crystal	space group	theory	remark	mixing enthalpy with respect to P4mm Pb2SnHfO6 and P4mm Ca2SnHfO6 [meV/atom]
orthorhombic HfSnPbCaO6	Pmm2	PBEsol	doubtful: the cell and its end members may not have kept one structure	0.397